Calculated properties

At the scalar-relativistic r²SCAN level, a pair of neutral He and Bi atoms in vacuum (lowest electronic state found, spin-unrestricted) shows an expectation value of S² (0.1 Å apart) of 0.76, an expectation value of S² (0.125 Å apart) of 0.76, an expectation value of S² (0.15 Å apart) of 0.76, an expectation value of S² (0.2 Å apart) of 0.76, an expectation value of S² (0.25 Å apart) of 0.76 and an expectation value of S² (0.3 Å apart) of 0.76.
At the scalar-relativistic r²SCAN level, an isolated pair of neutral Rb and In atoms (lowest electronic state found, spin-unrestricted) shows an expectation value of S² (2.2 Å apart) of 2.01, an expectation value of S² (2.4 Å apart) of 2.01, an expectation value of S² (2.6 Å apart) of 2.01, an expectation value of S² (2.8 Å apart) of 2.01 and an expectation value of S² (3 Å apart) of 2.01.
According to scalar-relativistic r²SCAN, an isolated pair of neutral Sc and In atoms (lowest electronic state found, spin-unrestricted) has an expectation value of S² (0.7 Å apart) of 6.01, an expectation value of S² (0.8 Å apart) of 6.02, an expectation value of S² (0.9 Å apart) of 6.02, an expectation value of S² (1 Å apart) of 6.02, an expectation value of S² (1.1 Å apart) of 6.02 and an expectation value of S² (1.2 Å apart) of 6.02.
At the scalar-relativistic r²SCAN level, a pair of neutral Ne and Mn atoms in vacuum (lowest electronic state found, spin-unrestricted) shows an expectation value of S² (0.125 Å apart) of 0.93, an expectation value of S² (0.15 Å apart) of 3.75, an expectation value of S² (0.2 Å apart) of 3.75, an expectation value of S² (0.25 Å apart) of 3.75, an expectation value of S² (0.3 Å apart) of 3.75 and an expectation value of S² (0.35 Å apart) of 3.77.
At the scalar-relativistic r²SCAN level, a pair of neutral Tc and I atoms in vacuum (lowest electronic state found, spin-unrestricted) shows an expectation value of S² (0.35 Å apart) of 0.00, an expectation value of S² (0.4 Å apart) of 6.01, an expectation value of S² (0.45 Å apart) of 6.01, an expectation value of S² (0.5 Å apart) of 6.01, an expectation value of S² (0.6 Å apart) of 2.01 and an expectation value of S² (0.7 Å apart) of 2.02.
According to scalar-relativistic r²SCAN, an isolated neutral In–In atom pair (lowest electronic state found, spin-unrestricted) has an expectation value of S² (0.35 Å apart) of 2.02, an expectation value of S² (0.4 Å apart) of 2.02, an expectation value of S² (0.45 Å apart) of 2.02, an expectation value of S² (0.5 Å apart) of 1.00, an expectation value of S² (0.6 Å apart) of 0.00 and an expectation value of S² (0.7 Å apart) of 0.00.
At the scalar-relativistic r²SCAN level, a pair of neutral Si and Ag atoms in vacuum (lowest electronic state found, spin-unrestricted) shows an expectation value of S² (0.5 Å apart) of 0.76, an expectation value of S² (0.6 Å apart) of 0.76, an expectation value of S² (0.7 Å apart) of 0.76, an expectation value of S² (0.8 Å apart) of 1.03, an expectation value of S² (0.9 Å apart) of 3.76 and an expectation value of S² (1 Å apart) of 3.76.
At the scalar-relativistic r²SCAN level, a pair of neutral N and Ca atoms in vacuum (lowest electronic state found, spin-unrestricted) shows an expectation value of S² (1.5 Å apart) of 0.76, an expectation value of S² (1.6 Å apart) of 0.76 and an expectation value of S² (1.8 Å apart) of 0.76.
According to scalar-relativistic r²SCAN, an isolated pair of neutral O and Kr atoms (lowest electronic state found, spin-unrestricted) has an expectation value of S² (1.6 Å apart) of 0.00, an expectation value of S² (1.8 Å apart) of 0.00, an expectation value of S² (2 Å apart) of 2.01, an expectation value of S² (2.2 Å apart) of 2.01, an expectation value of S² (2.4 Å apart) of 2.01 and an expectation value of S² (2.6 Å apart) of 2.01.
At the scalar-relativistic r²SCAN level, a pair of neutral P and I atoms in vacuum (lowest electronic state found, spin-unrestricted) shows an expectation value of S² (1.2 Å apart) of 2.01, an expectation value of S² (1.3 Å apart) of 2.01, an expectation value of S² (1.4 Å apart) of 2.01, an expectation value of S² (1.5 Å apart) of 2.01, an expectation value of S² (1.6 Å apart) of 2.01 and an expectation value of S² (1.8 Å apart) of 2.01.
According to scalar-relativistic r²SCAN, an isolated pair of neutral Ca and Rh atoms (lowest electronic state found, spin-unrestricted) has an expectation value of S² (1.2 Å apart) of 0.75, an expectation value of S² (1.3 Å apart) of 0.75, an expectation value of S² (1.4 Å apart) of 0.75, an expectation value of S² (1.5 Å apart) of 0.75, an expectation value of S² (1.6 Å apart) of 0.75 and an expectation value of S² (1.8 Å apart) of 0.75.
According to scalar-relativistic r²SCAN, a pair of neutral F and Rh atoms in vacuum (lowest electronic state found, spin-unrestricted) has an expectation value of S² (0.2 Å apart) of 2.02, an expectation value of S² (0.25 Å apart) of 2.01, an expectation value of S² (0.3 Å apart) of 2.01, an expectation value of S² (0.35 Å apart) of 2.01, an expectation value of S² (0.4 Å apart) of 2.01 and an expectation value of S² (0.45 Å apart) of 2.01.
According to scalar-relativistic r²SCAN, a pair of neutral In and Lu atoms in vacuum (lowest electronic state found, spin-unrestricted) has an expectation value of S² (0.4 Å apart) of 6.01, an expectation value of S² (0.45 Å apart) of 6.01, an expectation value of S² (0.5 Å apart) of 6.01, an expectation value of S² (0.6 Å apart) of 12, an expectation value of S² (0.7 Å apart) of 6.01 and an expectation value of S² (0.8 Å apart) of 6.01.
According to scalar-relativistic r²SCAN, an isolated pair of neutral Mn and Te atoms (lowest electronic state found, spin-unrestricted) has an expectation value of S² (2.2 Å apart) of 8.87.
At the scalar-relativistic r²SCAN level, a pair of neutral Ge and Zr atoms in vacuum (lowest electronic state found, spin-unrestricted) shows an expectation value of S² (0.3 Å apart) of 0.00, an expectation value of S² (0.35 Å apart) of 0.00, an expectation value of S² (0.4 Å apart) of 0.00, an expectation value of S² (0.45 Å apart) of 0.00, an expectation value of S² (0.5 Å apart) of 0.00 and an expectation value of S² (0.6 Å apart) of 2.01.
According to scalar-relativistic r²SCAN, a pair of neutral Ne and Sr atoms in vacuum (lowest electronic state found, spin-unrestricted) has an expectation value of S² (0.5 Å apart) of 1.00, an expectation value of S² (0.6 Å apart) of 1.00, an expectation value of S² (0.7 Å apart) of 2.00, an expectation value of S² (0.8 Å apart) of 2.00, an expectation value of S² (0.9 Å apart) of 0.00 and an expectation value of S² (1 Å apart) of 0.00.
At the scalar-relativistic r²SCAN level, a pair of neutral K and Ge atoms in vacuum (lowest electronic state found, spin-unrestricted) shows an expectation value of S² (1.8 Å apart) of 0.76, an expectation value of S² (2 Å apart) of 0.76, an expectation value of S² (2.2 Å apart) of 3.75, an expectation value of S² (2.4 Å apart) of 3.75 and an expectation value of S² (2.6 Å apart) of 3.75.
According to scalar-relativistic r²SCAN, a pair of neutral Cu and Rh atoms in vacuum (lowest electronic state found, spin-unrestricted) has an expectation value of S² (1.3 Å apart) of 0.00, an expectation value of S² (1.4 Å apart) of 0.00, an expectation value of S² (1.5 Å apart) of 0.00, an expectation value of S² (1.6 Å apart) of 0.00, an expectation value of S² (1.8 Å apart) of 2.02 and an expectation value of S² (2 Å apart) of 2.02.
At the scalar-relativistic r²SCAN level, an isolated pair of neutral P and Ti atoms (lowest electronic state found, spin-unrestricted) shows an expectation value of S² (0.45 Å apart) of 0.76, an expectation value of S² (0.5 Å apart) of 0.76, an expectation value of S² (0.6 Å apart) of 1.53, an expectation value of S² (0.7 Å apart) of 3.76, an expectation value of S² (0.8 Å apart) of 1.59 and an expectation value of S² (0.9 Å apart) of 3.76.
According to scalar-relativistic r²SCAN, an isolated pair of neutral Li and Au atoms (lowest electronic state found, spin-unrestricted) has an expectation value of S² (0.9 Å apart) of 0.00, an expectation value of S² (1 Å apart) of 0.00, an expectation value of S² (1.1 Å apart) of 0.00, an expectation value of S² (1.2 Å apart) of 0.00, an expectation value of S² (1.3 Å apart) of 0.00 and an expectation value of S² (1.4 Å apart) of 0.00.
According to scalar-relativistic r²SCAN, a pair of neutral Be and Nb atoms in vacuum (lowest electronic state found, spin-unrestricted) has an expectation value of S² (0.35 Å apart) of 3.75, an expectation value of S² (0.4 Å apart) of 3.75, an expectation value of S² (0.45 Å apart) of 0.76, an expectation value of S² (0.5 Å apart) of 0.76, an expectation value of S² (0.6 Å apart) of 0.76 and an expectation value of S² (0.7 Å apart) of 0.76.
According to scalar-relativistic r²SCAN, a pair of neutral Rb and Xe atoms in vacuum (lowest electronic state found, spin-unrestricted) has an expectation value of S² (3.5 Å apart) of 0.75, an expectation value of S² (3.75 Å apart) of 0.75 and an expectation value of S² (4 Å apart) of 0.75.
According to scalar-relativistic r²SCAN, a pair of neutral Pd and Sb atoms in vacuum (lowest electronic state found, spin-unrestricted) has an expectation value of S² (0.35 Å apart) of 3.77, an expectation value of S² (0.4 Å apart) of 3.76, an expectation value of S² (0.45 Å apart) of 0.77, an expectation value of S² (0.5 Å apart) of 1.75, an expectation value of S² (0.6 Å apart) of 0.76 and an expectation value of S² (0.7 Å apart) of 1.02.
At the scalar-relativistic r²SCAN level, a pair of neutral Zr and La atoms in vacuum (lowest electronic state found, spin-unrestricted) shows an expectation value of S² (0.8 Å apart) of 0.78, an expectation value of S² (0.9 Å apart) of 0.79, an expectation value of S² (1 Å apart) of 0.77, an expectation value of S² (1.1 Å apart) of 0.76, an expectation value of S² (1.2 Å apart) of 3.76 and an expectation value of S² (1.3 Å apart) of 3.76.
At the scalar-relativistic r²SCAN level, a pair of neutral Hf and Re atoms in vacuum (lowest electronic state found, spin-unrestricted) shows an expectation value of S² (0.45 Å apart) of 1.77, an expectation value of S² (0.5 Å apart) of 1.76, an expectation value of S² (0.6 Å apart) of 0.75, an expectation value of S² (0.7 Å apart) of 0.75, an expectation value of S² (0.8 Å apart) of 0.75 and an expectation value of S² (0.9 Å apart) of 0.75.
According to scalar-relativistic r²SCAN, a pair of neutral K and V atoms in vacuum (lowest electronic state found, spin-unrestricted) has an expectation value of S² (0.2 Å apart) of 0.00, an expectation value of S² (0.25 Å apart) of 2.02, an expectation value of S² (0.3 Å apart) of 2.01, an expectation value of S² (0.35 Å apart) of 2.01, an expectation value of S² (0.4 Å apart) of 0.00 and an expectation value of S² (0.45 Å apart) of 0.00.
According to scalar-relativistic r²SCAN, a pair of neutral B and Tc atoms in vacuum (lowest electronic state found, spin-unrestricted) has an expectation value of S² (1.5 Å apart) of 2.35.
According to scalar-relativistic r²SCAN, a pair of neutral He and Na atoms in vacuum (lowest electronic state found, spin-unrestricted) has an expectation value of S² (0.25 Å apart) of 0.75, an expectation value of S² (0.3 Å apart) of 0.76, an expectation value of S² (0.35 Å apart) of 0.76, an expectation value of S² (0.4 Å apart) of 0.76, an expectation value of S² (0.45 Å apart) of 0.76 and an expectation value of S² (0.5 Å apart) of 0.76.
At the scalar-relativistic r²SCAN level, a pair of neutral Na and Fe atoms in vacuum (lowest electronic state found, spin-unrestricted) shows an expectation value of S² (1.6 Å apart) of 3.90, an expectation value of S² (1.8 Å apart) of 3.92, an expectation value of S² (2 Å apart) of 3.95, an expectation value of S² (2.2 Å apart) of 3.99 and an expectation value of S² (2.4 Å apart) of 4.03.
According to scalar-relativistic r²SCAN, a pair of neutral Sn and Hf atoms in vacuum (lowest electronic state found, spin-unrestricted) has an expectation value of S² (0.9 Å apart) of 2.04, an expectation value of S² (1 Å apart) of 2.01, an expectation value of S² (1.1 Å apart) of 2.01, an expectation value of S² (1.2 Å apart) of 2.02, an expectation value of S² (1.3 Å apart) of 2.02 and an expectation value of S² (1.4 Å apart) of 2.02.
According to scalar-relativistic r²SCAN, a pair of neutral Kr and Re atoms in vacuum (lowest electronic state found, spin-unrestricted) has an expectation value of S² (1.4 Å apart) of 3.77, an expectation value of S² (1.5 Å apart) of 3.77, an expectation value of S² (1.6 Å apart) of 3.77, an expectation value of S² (1.8 Å apart) of 3.78, an expectation value of S² (2 Å apart) of 8.78 and an expectation value of S² (2.2 Å apart) of 8.78.
According to scalar-relativistic r²SCAN, an isolated pair of neutral Ru and Cd atoms (lowest electronic state found, spin-unrestricted) has an expectation value of S² (1.4 Å apart) of 0.00, an expectation value of S² (1.5 Å apart) of 0.00, an expectation value of S² (1.6 Å apart) of 2.03, an expectation value of S² (1.8 Å apart) of 2.03, an expectation value of S² (2 Å apart) of 2.03 and an expectation value of S² (2.2 Å apart) of 6.04.